Relaxed structures from a DFT study of these cases:
- P on Si's site with added H near the interface of SiO2 on Si(001) (model 3)
- P on Si's site near the interface of SiO2 on Si(001) (model 3)

They can include metastable forms and reference structures, such as a clean host or a free molecule. Learned potentials proposed many of the starting structures, and made any amorphous part.

A periodic cell (H7O69PSi132, charge +2), relaxed in r2SCAN:
209
Lattice="10.8886 0 0 0 10.8886 0 0.5359 0.1607 30.0152" pbc="T T T"
O 2.825 8.191 0.145
O 8.333 2.704 0.231
Si 4.411 4.108 0.605
Si 1.671 7.098 0.59
Si 3.947 9.312 0.613
Si 1.303 1.282 0.698
Si 9.151 9.098 0.728
Si 7.262 1.561 0.753
Si 9.448 3.774 0.812
Si 7.462 7.377 0.752
Si 2.833 5.409 1.833
Si 5.589 8.207 1.933
Si 2.846 0.035 1.957
Si 5.685 2.772 2.035
Si 8.335 5.518 1.951
Si 0.101 8.206 1.954
Si 8.31 10.844 2.083
Si 0.056 2.615 2.159
Si 4.238 1.39 3.315
Si 1.498 4.086 3.307
Si 4.23 6.763 3.251
Si 1.465 9.57 3.332
Si 6.991 4.166 3.382
Si 9.722 6.791 3.364
Si 6.849 9.566 3.398
Si 9.639 1.268 3.505
Si 2.859 8.155 4.622
Si 2.864 2.74 4.681
Si 8.299 2.74 4.745
Si 0.17 5.433 4.723
Si 5.566 5.47 4.712
Si 8.285 8.166 4.68
Si 5.54 0.044 4.753
Si 0.152 10.849 4.806
Si 1.509 1.379 6.084
Si 6.921 1.397 6.099
Si 4.214 4.099 6.066
Si 9.686 4.078 6.089
Si 1.524 6.819 6.053
Si 6.934 6.825 6.078
Si 4.178 9.522 6.052
Si 9.634 9.496 6.099
Si 5.565 2.751 7.446
Si 8.302 5.442 7.424
Si 2.863 5.462 7.437
Si 0.133 8.148 7.426
Si 5.557 8.19 7.431
Si 2.844 10.887 7.435
Si 8.287 10.9 7.439
Si 0.143 2.72 7.459
Si 4.201 1.382 8.78
Si 9.653 1.358 8.818
Si 1.509 4.089 8.803
Si 6.944 4.095 8.807
Si 4.212 6.826 8.818
Si 9.672 6.789 8.788
Si 1.469 9.528 8.793
Si 6.907 9.559 8.802
Si 8.285 8.16 10.105
Si 2.871 2.735 10.168
Si 8.287 2.721 10.182
Si 11.027 5.429 10.158
Si 5.587 5.457 10.165
Si 2.826 8.189 10.174
Si 5.541 10.941 10.157
Si 11.019 10.884 10.174
Si 1.512 1.367 11.519
Si 4.242 4.096 11.542
Si 9.678 4.073 11.53
Si 1.494 6.778 11.535
Si 6.955 6.823 11.511
Si 9.619 9.499 11.482
Si 4.167 9.604 11.516
Si 6.872 1.404 11.559
Si 10.936 8.1 12.841
Si 5.56 8.226 12.787
Si 8.227 10.846 12.813
Si 11.066 2.723 12.873
Si 2.903 5.446 12.91
Si 8.299 5.431 12.877
Si 5.554 2.787 13.003
Si 2.841 10.948 12.96
Si 9.576 1.348 14.08
Si 1.421 9.439 14.137
Si 4.271 6.922 14.204
Si 6.83 9.558 14.23
Si 1.564 4.062 14.267
Si 9.658 6.712 14.297
Si 4.194 1.438 14.406
Si 6.98 4.176 14.359
Si 10.945 10.852 15.365
Si 8.109 8.039 15.511
Si 2.804 8.19 15.526
Si 8.393 2.715 15.564
Si 11.094 5.391 15.633
Si 5.74 5.77 15.673
Si 5.582 10.93 15.696
Si 3.054 2.999 15.81
O 1.141 0.995 16.031
H 9.114 8.971 16.204
Si 7.236 1.223 16.932
Si 10.12 3.659 16.855
Si 4.174 4.686 16.948
Si 1.757 6.616 16.905
Si 4.018 9.625 16.882
Si 9.668 10.166 17.234
Si 0.851 2.026 17.259
O 2.361 2.629 17.33
P 6.91 7.156 17.272
O 8.328 0.112 17.527
O 2.972 5.673 17.477
H 3.154 10.51 17.715
O 6.678 2.078 18.197
H 9.725 4.019 18.231
O 4.954 4.106 18.245
O 1.03 7.321 18.185
Si 5.377 8.545 18.389
O 9.98 9.126 18.416
O 11.133 1.053 18.451
O 7.518 4.54 18.816
Si 6.275 3.471 18.906
O 9.506 6.546 18.88
Si 10.619 7.737 19.024
Si 7.989 6.047 19.158
O 6.037 9.803 19.197
O 4.876 7.461 19.5
Si 10.971 1.161 20.095
O 5.916 3.165 20.424
O 9.395 1.136 20.497
O 0.797 2.543 20.476
O 11.048 8.074 20.531
O 4.767 0.802 20.719
O 7.711 6.338 20.714
Si 5.71 10.387 20.702
O 0.765 10.709 20.705
O 3.33 2.943 21.003
Si 4.589 7.637 21.116
Si 4.792 2.338 21.252
O 1.622 4.924 21.326
O 7.117 10.811 21.327
O 3.061 7.216 21.398
Si 1.826 3.307 21.481
O 4.926 9.187 21.466
Si 11.004 9.418 21.46
Si 8.649 0.243 21.655
O 9.437 9.722 21.727
O 5.538 6.676 21.98
Si 7.028 6.106 22.206
Si 2.352 6.033 22.265
O 7.017 4.547 22.64
O 5.284 2.486 22.78
O 0.894 9.164 22.832
O 1.466 2.751 22.947
O 8.732 1.024 23.044
O 3.494 5.221 23.068
O 1.361 6.663 23.361
O 7.746 6.975 23.35
Si 6.24 3.497 23.629
H 1.851 3.142 23.74
Si 0.716 8.016 23.97
O 10.055 7.723 24.206
Si 8.108 1.214 24.525
O 7.241 2.583 24.498
O 5.343 4.369 24.645
Si 3.914 5.115 24.624
Si 8.624 7.216 24.702
O 7.204 10.797 24.897
O 2.738 4.202 25.267
O 4.039 6.577 25.286
O 1.391 8.502 25.328
O 9.352 1.405 25.529
O 8.748 5.807 25.5
O 8.008 8.377 25.65
O 5.48 8.798 25.677
H 2.806 10.551 25.794
Si 6.91 9.546 25.905
O 0.78 2.677 26.124
Si 4.573 7.645 26.393
Si 2.167 9.398 26.438
Si 10.189 2.222 26.641
Si 2.054 3.558 26.587
O 9.384 3.597 26.968
Si 8.997 5.176 26.979
O 3.304 8.401 27.059
O 3.147 2.608 27.295
O 5.327 4.126 27.395
O 6.944 10.167 27.404
O 5.433 6.803 27.484
O 1.653 4.767 27.571
O 1.121 9.937 27.55
O 5.389 1.424 27.722
O 10.212 6.022 27.669
O 7.633 5.348 27.82
O 10.398 1.187 27.876
Si 4.591 2.802 27.991
Si 6.047 5.423 28.076
Si 6.169 0.214 28.477
Si 0.602 5.519 28.539
Si 11.051 10.753 28.568
O 9.93 9.738 29.17
O 1.399 6.719 29.273
H 7.704 7.3 29.336
O 5.118 10.174 29.29
O 7.231 0.913 29.47
O 4.424 3.103 29.577
O 10.925 4.445 29.598
H 2.352 2.384 29.715
O 5.772 5.35 29.681
O 0.983 0.313 29.885

A periodic cell (H7O69PSi132, charge +1, net moment 1 μB), relaxed in r2SCAN:
209
Lattice="10.8886 0 0 0 10.8886 0 0.5359 0.1607 30.0152" pbc="T T T"
O 8.323 2.688 0.245
O 2.802 8.181 0.156
Si 4.376 4.097 0.625
Si 1.648 7.088 0.593
Si 3.922 9.305 0.612
Si 1.268 1.26 0.703
Si 7.433 7.352 0.735
Si 9.117 9.078 0.706
Si 7.238 1.555 0.755
Si 9.443 3.756 0.817
Si 2.799 5.395 1.849
Si 8.309 5.498 1.946
Si 5.566 8.184 1.926
Si 2.815 0.015 1.965
Si 5.655 2.75 2.045
Si 0.065 8.19 1.953
Si 8.283 10.818 2.078
Si 0.046 2.599 2.173
Si 4.203 6.743 3.238
Si 4.214 1.361 3.315
Si 1.475 4.069 3.317
Si 1.436 9.543 3.321
Si 6.968 4.139 3.369
Si 9.695 6.767 3.358
Si 6.826 9.539 3.39
Si 9.615 1.241 3.488
Si 2.829 8.123 4.623
Si 2.839 2.71 4.687
Si 8.27 2.706 4.74
Si 0.138 5.407 4.73
Si 5.535 5.439 4.697
Si 8.257 8.135 4.684
Si 0.121 10.814 4.799
Si 5.513 10.898 4.756
Si 4.152 9.481 6.041
Si 1.479 1.34 6.066
Si 6.899 1.358 6.092
Si 9.655 4.039 6.076
Si 4.196 4.067 6.055
Si 1.499 6.786 6.05
Si 6.896 6.78 6.054
Si 9.611 9.464 6.092
Si 5.543 2.714 7.443
Si 10.997 2.672 7.448
Si 2.841 5.423 7.435
Si 8.256 5.395 7.406
Si 5.525 8.133 7.419
Si 10.995 8.111 7.429
Si 2.808 10.84 7.422
Si 8.264 10.859 7.444
Si 4.176 1.325 8.744
Si 9.616 6.744 8.748
Si 9.631 1.316 8.821
Si 1.478 4.04 8.769
Si 6.92 4.048 8.808
Si 4.186 6.782 8.819
Si 1.445 9.49 8.791
Si 6.888 9.484 8.77
Si 2.836 2.67 10.127
Si 10.963 5.376 10.096
Si 8.26 8.103 10.11
Si 5.513 10.853 10.1
Si 8.262 2.672 10.198
Si 5.571 5.417 10.172
Si 2.796 8.147 10.183
Si 10.987 10.831 10.19
Si 1.5 1.315 11.508
Si 6.852 1.27 11.493
Si 4.204 4.02 11.48
Si 9.664 4.046 11.524
Si 1.382 6.736 11.459
Si 6.941 6.776 11.533
Si 9.593 9.435 11.498
Si 4.167 9.556 11.51
Si 2.772 5.374 12.751
Si 5.549 8.192 12.816
Si 8.181 10.751 12.836
Si 5.511 2.624 12.873
Si 11.042 2.667 12.86
Si 8.314 5.401 12.909
Si 10.897 8.035 12.878
Si 2.829 10.89 12.955
Si 9.592 1.246 14.048
Si 4.105 6.808 13.992
Si 6.942 3.957 14.147
Si 1.414 9.397 14.134
Si 1.538 4.037 14.218
Si 6.847 9.462 14.333
Si 4.184 1.38 14.388
Si 9.594 6.738 14.411
H 6.735 6.673 15.121
Si 5.686 5.613 15.191
Si 10.882 10.721 15.403
Si 8.382 2.632 15.483
Si 2.844 8.129 15.479
Si 11.117 5.378 15.623
Si 3.097 3.034 15.745
Si 5.59 10.92 15.719
Si 8.189 8.136 15.818
O 1.069 0.861 16.1
Si 10.097 3.621 16.758
Si 4.347 4.729 16.827
Si 1.842 6.568 16.899
Si 4.1 9.519 16.878
Si 7.303 1.182 16.967
Si 9.404 9.748 16.959
Si 0.847 2.01 17.225
O 2.351 2.647 17.204
O 3.124 5.668 17.399
O 8.374 10.93 17.482
P 7.01 7.237 17.623
H 3.146 10.373 17.644
H 9.638 3.988 18.111
O 5.184 4.144 18.077
O 6.878 2.117 18.239
O 1.159 7.228 18.221
O 10.094 9.037 18.263
Si 5.486 8.579 18.492
O 0.364 1.241 18.562
Si 6.421 3.526 18.904
O 7.644 4.597 19.017
O 9.673 6.48 19.032
Si 10.725 7.728 18.996
Si 8.098 6.148 19.286
O 5.928 9.959 19.272
O 4.849 7.586 19.633
Si 10.963 1.306 20.151
O 5.871 3.218 20.375
O 9.372 1.252 20.515
O 11.16 8.201 20.477
O 0.702 2.7 20.642
O 4.668 0.89 20.809
Si 5.657 10.509 20.776
O 0.745 10.861 20.8
O 7.822 6.436 20.858
O 3.288 3.084 20.985
Si 4.739 2.452 21.232
Si 4.621 7.756 21.233
O 1.616 5.065 21.403
Si 10.978 9.509 21.418
O 7.068 10.992 21.37
Si 1.809 3.442 21.546
Si 8.633 0.309 21.623
O 3.092 7.355 21.556
O 4.974 9.296 21.617
O 9.381 9.759 21.602
O 5.572 6.763 22.074
Si 2.363 6.146 22.347
Si 7.064 6.19 22.275
O 7.039 4.622 22.701
O 5.226 2.625 22.767
O 0.776 9.236 22.844
O 1.546 2.892 23.039
O 8.79 0.98 23.079
O 3.496 5.291 23.131
O 1.372 6.756 23.459
O 7.757 7.042 23.457
Si 6.235 3.553 23.629
H 2.009 3.279 23.789
Si 0.705 8.119 24.004
O 10.08 7.776 24.378
Si 8.095 1.212 24.51
O 7.216 2.572 24.457
O 5.364 4.406 24.7
Si 3.93 5.138 24.669
Si 8.634 7.255 24.793
O 7.188 10.799 24.91
O 2.76 4.196 25.301
O 1.445 8.678 25.309
O 4.017 6.58 25.379
O 9.297 1.42 25.57
O 8.735 5.825 25.566
O 5.467 8.808 25.71
O 8.002 8.394 25.763
Si 6.895 9.563 25.927
H 2.885 10.663 25.945
O 0.746 2.681 26.134
Si 4.56 7.67 26.444
Si 2.202 9.483 26.481
Si 2.019 3.564 26.587
Si 10.157 2.23 26.657
O 9.371 3.607 27.021
Si 8.961 5.178 27.029
O 3.299 8.442 27.109
O 3.084 2.612 27.34
O 5.25 4.157 27.433
O 6.908 10.199 27.424
O 1.601 4.786 27.551
O 5.418 6.839 27.554
O 1.129 9.969 27.599
O 5.345 1.45 27.74
O 10.15 6.031 27.758
O 10.377 1.2 27.901
O 7.587 5.317 27.86
Si 4.533 2.818 28.012
Si 6.005 5.436 28.11
Si 6.125 0.236 28.482
Si 0.574 5.513 28.554
Si 11.016 10.759 28.585
O 9.892 9.723 29.152
O 1.384 6.709 29.28
H 7.673 7.279 29.321
O 5.077 10.193 29.3
O 7.192 0.927 29.475
O 4.373 3.1 29.605
O 10.944 4.419 29.623
H 2.313 2.325 29.687
O 5.74 5.346 29.72
O 0.894 0.298 29.946

A periodic cell (H7O69PSi132, charge +1, net moment 1 μB), relaxed in r2SCAN:
209
Lattice="10.8886 0 0 0 10.8886 0 0.5359 0.1607 30.0152" pbc="T T T"
O 2.836 8.189 0.138
O 8.348 2.705 0.223
Si 4.41 4.098 0.624
Si 1.679 7.101 0.587
Si 3.95 9.31 0.62
Si 1.313 1.266 0.701
Si 7.472 7.369 0.744
Si 9.157 9.088 0.726
Si 7.276 1.564 0.75
Si 9.463 3.772 0.808
Si 2.835 5.408 1.826
Si 8.35 5.513 1.941
Si 0.113 8.205 1.947
Si 5.602 8.201 1.921
Si 2.859 0.029 1.961
Si 5.702 2.764 2.031
Si 0.077 2.616 2.149
Si 8.325 10.84 2.069
Si 4.244 6.753 3.233
Si 4.263 1.379 3.304
Si 1.516 4.085 3.296
Si 9.742 6.783 3.349
Si 1.481 9.56 3.326
Si 7.013 4.154 3.368
Si 6.869 9.559 3.381
Si 9.663 1.259 3.486
Si 2.881 8.144 4.607
Si 5.565 0.034 4.737
Si 2.893 2.739 4.654
Si 8.325 2.729 4.724
Si 0.19 5.429 4.707
Si 5.582 5.454 4.683
Si 8.309 8.161 4.657
Si 0.176 10.844 4.79
Si 1.548 1.38 6.046
Si 4.243 4.083 6.048
Si 1.549 6.807 6.035
Si 6.952 6.806 6.03
Si 4.208 9.508 6.027
Si 6.953 1.382 6.077
Si 9.712 4.068 6.062
Si 9.663 9.487 6.076
Si 0.186 2.716 7.417
Si 5.6 2.733 7.423
Si 2.893 5.449 7.411
Si 8.318 5.434 7.376
Si 0.162 8.14 7.403
Si 5.592 8.164 7.387
Si 2.878 10.888 7.392
Si 8.323 10.888 7.417
Si 9.678 6.776 8.738
Si 1.507 9.541 8.745
Si 4.25 1.346 8.752
Si 9.713 1.352 8.77
Si 1.539 4.079 8.775
Si 6.983 4.082 8.769
Si 4.244 6.816 8.779
Si 6.955 9.509 8.752
Si 2.908 2.704 10.117
Si 8.363 2.72 10.12
Si 5.624 5.447 10.116
Si 11.031 5.433 10.097
Si 8.331 8.144 10.095
Si 2.868 8.211 10.112
Si 5.598 10.864 10.1
Si 11.053 10.87 10.143
Si 7.004 1.303 11.419
Si 1.455 6.857 11.417
Si 1.561 1.334 11.482
Si 4.276 4.074 11.461
Si 9.721 4.08 11.504
Si 6.984 6.802 11.482
Si 9.673 9.489 11.481
Si 4.232 9.555 11.506
Si 2.854 5.513 12.68
Si 5.679 2.663 12.758
Si 11.112 2.7 12.82
Si 5.614 8.175 12.814
Si 8.312 10.827 12.831
Si 8.344 5.451 12.856
Si 10.999 8.153 12.885
Si 2.889 10.898 12.924
Si 9.734 1.289 14.109
Si 7.047 3.993 14.139
Si 1.588 4.157 14.079
Si 4.214 6.814 14.083
Si 4.333 1.402 14.212
Si 6.899 9.521 14.249
Si 9.648 6.783 14.31
Si 1.513 9.463 14.25
Si 5.175 4.963 15.083
Si 3.473 3.33 15.223
Si 8.445 2.654 15.487
Si 11.099 5.391 15.527
Si 2.883 8.062 15.568
Si 5.614 10.939 15.643
Si 11.087 10.898 15.563
Si 8.312 8.253 15.663
O 1.224 1.094 16.313
Si 10.102 3.701 16.775
Si 4.084 9.6 16.846
Si 7.277 1.208 16.902
H 6.121 6.431 16.906
Si 1.72 6.503 16.92
Si 9.459 9.856 16.975
Si 0.818 2.153 17.493
Si 3.266 3.841 17.45
P 7.03 7.378 17.493
O 8.324 10.949 17.456
O 2.734 5.387 17.565
H 3.142 10.47 17.607
O 2.164 2.835 18.134
H 9.564 4.178 18.064
O 6.725 2.102 18.158
O 4.727 3.846 18.169
O 0.986 7.262 18.163
O 9.898 9.023 18.322
Si 5.399 8.66 18.489
O 10.952 1.239 18.605
O 7.26 4.641 18.786
Si 6.135 3.437 18.85
O 9.502 6.44 18.951
Si 10.563 7.693 18.983
Si 7.942 6.059 19.199
O 5.994 9.908 19.351
O 4.822 7.554 19.547
Si 10.799 1.218 20.212
O 5.805 3.14 20.388
O 10.993 8.085 20.485
O 9.221 1.153 20.609
O 0.61 10.74 20.748
O 4.632 0.814 20.834
O 0.603 2.559 20.753
O 7.709 6.322 20.77
Si 5.607 10.427 20.855
O 3.219 2.974 21.044
Si 4.537 7.659 21.163
Si 4.686 2.373 21.278
O 1.534 4.934 21.444
O 3.017 7.202 21.431
Si 10.88 9.403 21.43
Si 1.736 3.314 21.617
O 4.833 9.199 21.581
O 6.973 10.861 21.567
Si 8.549 0.206 21.749
O 9.296 9.657 21.696
O 5.508 6.689 21.997
Si 6.995 6.112 22.231
Si 2.314 6.043 22.329
O 6.987 4.55 22.657
O 5.204 2.547 22.797
O 0.776 9.155 22.805
O 1.517 2.789 23.121
O 3.48 5.235 23.109
O 8.788 0.913 23.165
O 1.366 6.698 23.448
O 7.7 6.973 23.394
Si 6.21 3.503 23.64
H 1.974 3.207 23.86
Si 0.67 8.053 23.984
O 10.025 7.716 24.263
O 7.214 2.558 24.472
Si 8.083 1.194 24.585
O 5.346 4.383 24.684
Si 3.91 5.115 24.657
Si 8.589 7.21 24.733
O 7.151 10.8 24.959
O 2.743 4.183 25.295
O 4.015 6.571 25.331
O 1.356 8.612 25.311
O 8.722 5.798 25.527
O 9.286 1.415 25.632
O 7.971 8.364 25.689
O 5.442 8.8 25.721
H 2.849 10.586 25.84
Si 6.877 9.535 25.946
O 0.754 2.681 26.172
Si 4.534 7.647 26.431
Si 2.159 9.443 26.445
Si 2.038 3.556 26.613
Si 10.164 2.237 26.704
O 9.369 3.617 27.026
Si 8.978 5.192 27.011
O 3.253 8.401 27.073
O 3.13 2.609 27.327
O 5.308 4.136 27.417
O 6.932 10.147 27.447
O 5.394 6.814 27.53
O 1.646 4.792 27.566
O 1.12 9.989 27.558
O 5.388 1.433 27.722
O 10.196 6.043 27.691
O 7.61 5.369 27.841
O 10.39 1.216 27.946
Si 4.581 2.804 28.007
Si 6.026 5.433 28.101
Si 6.16 0.224 28.491
Si 0.597 5.535 28.542
Si 11.043 10.762 28.598
O 9.928 9.724 29.163
O 1.397 6.734 29.27
H 7.718 7.299 29.327
O 5.097 10.2 29.301
O 7.231 0.925 29.467
O 4.423 3.093 29.595
O 10.94 4.446 29.594
H 2.35 2.331 29.679
O 5.768 5.347 29.705
O 0.966 0.285 29.932

A periodic cell (H7O69PSi132), relaxed in r2SCAN:
209
Lattice="10.8886 0 0 0 10.8886 0 0.5359 0.1607 30.0152" pbc="T T T"
O 2.841 8.192 0.14
O 8.352 2.708 0.223
Si 4.416 4.103 0.624
Si 1.683 7.103 0.589
Si 3.955 9.314 0.624
Si 1.319 1.271 0.703
Si 7.479 7.375 0.746
Si 9.164 9.095 0.726
Si 7.28 1.567 0.75
Si 9.468 3.776 0.809
Si 2.839 5.41 1.827
Si 8.354 5.517 1.943
Si 0.118 8.208 1.949
Si 5.607 8.204 1.924
Si 2.863 0.032 1.964
Si 5.707 2.768 2.032
Si 8.329 10.845 2.072
Si 0.079 2.617 2.15
Si 4.248 6.755 3.236
Si 4.268 1.383 3.308
Si 1.519 4.086 3.299
Si 1.485 9.563 3.33
Si 7.017 4.157 3.371
Si 9.746 6.787 3.352
Si 6.874 9.563 3.385
Si 9.666 1.262 3.491
Si 2.885 8.146 4.612
Si 5.569 0.037 4.743
Si 2.897 2.742 4.66
Si 8.327 2.732 4.73
Si 0.194 5.431 4.711
Si 5.585 5.456 4.687
Si 8.313 8.164 4.664
Si 0.179 10.847 4.794
Si 1.552 6.81 6.042
Si 6.955 6.808 6.034
Si 4.211 9.51 6.032
Si 1.55 1.383 6.051
Si 6.956 1.385 6.084
Si 4.247 4.086 6.055
Si 9.715 4.071 6.068
Si 9.667 9.491 6.084
Si 0.189 2.719 7.423
Si 5.603 2.736 7.431
Si 8.32 5.436 7.383
Si 2.896 5.452 7.419
Si 0.166 8.143 7.412
Si 5.595 8.164 7.392
Si 2.88 10.889 7.398
Si 8.326 10.892 7.425
Si 9.679 6.779 8.746
Si 4.252 1.346 8.759
Si 9.717 1.356 8.78
Si 1.539 4.082 8.781
Si 6.985 4.086 8.778
Si 4.246 6.819 8.789
Si 1.511 9.544 8.756
Si 6.958 9.508 8.758
Si 2.906 2.703 10.122
Si 8.366 2.725 10.131
Si 11.031 5.437 10.105
Si 5.627 5.452 10.127
Si 8.334 8.146 10.107
Si 2.871 8.213 10.127
Si 5.598 10.86 10.104
Si 11.054 10.871 10.154
Si 7.005 1.296 11.416
Si 1.449 6.861 11.429
Si 1.563 1.334 11.494
Si 4.272 4.074 11.463
Si 9.721 4.091 11.518
Si 6.986 6.808 11.497
Si 9.676 9.491 11.495
Si 4.241 9.553 11.522
Si 5.678 2.65 12.746
Si 2.851 5.517 12.685
Si 11.113 2.704 12.828
Si 5.62 8.177 12.84
Si 8.304 10.823 12.841
Si 8.347 5.46 12.876
Si 10.993 8.15 12.908
Si 2.892 10.896 12.936
Si 9.73 1.29 14.107
Si 7.023 3.991 14.119
Si 1.592 4.159 14.089
Si 4.212 6.801 14.092
Si 4.339 1.403 14.219
Si 9.623 6.813 14.349
Si 1.519 9.461 14.268
Si 6.92 9.512 14.282
Si 3.479 3.329 15.23
Si 5.187 4.973 15.15
Si 8.427 2.661 15.469
Si 11.097 5.403 15.526
Si 2.905 8.068 15.587
Si 11.081 10.902 15.568
Si 5.614 10.933 15.653
Si 8.28 8.246 15.759
O 1.211 1.117 16.303
H 5.482 5.324 16.552
Si 10.076 3.717 16.76
Si 7.279 1.216 16.904
Si 1.728 6.501 16.927
Si 4.115 9.588 16.887
Si 9.461 9.862 16.978
P 6.947 7.327 17.426
Si 0.787 2.169 17.481
Si 3.26 3.827 17.471
O 8.346 10.979 17.457
O 2.741 5.378 17.562
H 3.153 10.484 17.593
H 9.526 4.194 18.043
O 2.125 2.847 18.136
O 6.736 2.123 18.152
O 0.989 7.243 18.174
O 4.679 3.773 18.253
O 9.969 9.067 18.321
Si 5.504 8.632 18.468
O 10.928 1.26 18.6
O 7.242 4.656 18.814
Si 6.142 3.447 18.87
O 9.483 6.454 18.918
Si 10.55 7.691 18.967
Si 7.884 6.141 19.124
O 5.989 9.931 19.36
O 4.88 7.564 19.565
Si 10.791 1.224 20.204
O 5.842 3.116 20.414
O 10.975 8.072 20.482
O 9.216 1.169 20.617
O 7.688 6.365 20.73
O 0.594 10.738 20.73
O 0.611 2.552 20.762
O 4.615 0.817 20.865
Si 5.6 10.434 20.853
O 3.233 2.992 21.047
Si 4.566 7.672 21.159
Si 4.696 2.378 21.285
O 1.539 4.938 21.444
O 3.041 7.202 21.419
Si 10.861 9.4 21.404
Si 1.745 3.319 21.61
O 4.837 9.211 21.603
O 6.959 10.886 21.583
Si 8.537 0.212 21.742
O 9.28 9.661 21.683
O 5.518 6.714 22.04
Si 7.017 6.137 22.193
Si 2.328 6.054 22.312
O 7.004 4.575 22.645
O 5.2 2.573 22.812
O 0.756 9.167 22.787
O 1.529 2.8 23.122
O 3.482 5.24 23.108
O 8.797 0.904 23.169
O 1.382 6.716 23.434
O 7.758 6.98 23.361
Si 6.225 3.532 23.623
H 2.007 3.217 23.846
Si 0.691 8.072 23.968
O 10.062 7.726 24.318
O 7.23 2.582 24.458
Si 8.085 1.21 24.575
Si 3.926 5.127 24.649
O 5.37 4.412 24.682
Si 8.605 7.22 24.718
O 7.143 10.826 24.97
O 2.769 4.188 25.302
O 4.015 6.581 25.334
O 1.411 8.652 25.273
O 8.718 5.811 25.528
O 9.287 1.428 25.63
O 7.966 8.376 25.666
O 5.44 8.814 25.726
Si 6.879 9.547 25.938
H 2.883 10.617 25.882
O 0.763 2.688 26.169
Si 4.538 7.654 26.43
Si 2.178 9.46 26.442
Si 2.049 3.563 26.608
Si 10.171 2.246 26.696
O 9.381 3.628 27.023
Si 8.982 5.203 27.006
O 3.259 8.408 27.08
O 3.133 2.613 27.334
O 5.316 4.137 27.417
O 6.938 10.145 27.448
O 5.4 6.819 27.528
O 1.114 9.986 27.545
O 1.65 4.796 27.564
O 5.393 1.433 27.723
O 10.2 6.052 27.692
O 7.617 5.372 27.845
O 10.398 1.223 27.939
Si 4.588 2.806 28.007
Si 6.031 5.437 28.098
Si 6.167 0.224 28.49
Si 0.601 5.539 28.54
Si 11.051 10.769 28.589
O 9.935 9.736 29.164
O 1.402 6.736 29.271
H 7.725 7.304 29.328
O 5.104 10.203 29.304
O 7.237 0.928 29.465
O 4.434 3.095 29.595
O 10.943 4.45 29.593
H 2.362 2.346 29.693
O 5.771 5.352 29.703
O 0.985 0.292 29.916
